Simulation summary

PBE+D3(BJ) predicts that trigonal ordered W0.5Mo0.5S1.5Se0.5 (space group P3m1, No. 156) (+2% biaxial (0001) strain at constant perpendicular cell length) has a hole effective mass mh* harmonically averaged over directions of 0.664 m_e, a strain energy of 11.47 meV atom⁻¹ and a mean in-plane stress σ∥ (positive = tensile) of 5.179 GPa.
PBEsol predicts that monoclinic CdMnSe2 (space group Pm, No. 6) (+3% biaxial (100) strain at constant perpendicular cell length) (remark: doubtful) has a hole effective mass mh* harmonically averaged over directions of 0.355 m_e.
PBE gives rhombohedral ordered InGa0.5Al0.5S3 (space group R3, No. 146) (remark: doubtful) a hole effective mass mh* harmonically averaged over directions of 0.674 m_e.
PBEsol gives Ba2ScNbO6 (space group P4/mmm) (+1% uniaxial strain along [110]) (remark: doubtful) a hole effective mass mh* harmonically averaged over directions of 1.623 m_e.